Computed values

## Cd single atom on defective free-standing 1H-WS2 monolayer with one missing W atom, where the atom settles on the sheet
r2SCAN+rVV10 results
Bader charge of Cd: 0.92 e
Hirshfeld moment of Cd: 0.06 μB
net spin moment: 2 μB
shortest Cd-S distance: 2.61 Å
shortest Cd-W distance: 3.26 Å

## S in place of one Si atom in the top plane of the Si-terminated MnP-type RhSi(011) surface, axes chosen so that b < a < c
r2SCAN+rVV10 on rescaled rev-vdW-DF2 geometries results
remark: the same calculation in rev-vdW-DF2 missed its lab check on pure metals; reference state: run without spin, though it may be magnetic
segregation energy (from the like site 4.2 Å deep, negative if this site is favored): -1.43 eV

## gaseous Mo(NCMe), name: (acetonitrile)molybdenum
ωB97M-V//ωB97X-D3(BJ) results
remark: a ground state's spin is unsure
Mo 5s share of the extra electron's orbital in the relaxed anion: 39 %
Mo 4d share of the extra electron's orbital in the relaxed anion: 22 %
C 2s share of the extra electron's orbital in the relaxed anion: 4 %
share of the extra electron's orbital in the relaxed anion that lies outside the free atoms' occupied shells: 27 %
root-mean-square radius of the extra electron's orbital in the relaxed anion: 2.5 Å

## amorphous In-Ga oxide (In:Ga = 1:5), O atom (bonded to 3 Ga at 1.83 to 1.99 Å), defect-free, quenched sample 2
DFT-r2SCAN results
remark: such values missed their lab check; a learned potential made the glass
quadrupole coupling C_Q of ¹⁷O: 4.44 MHz
field-gradient asymmetry η: 0.54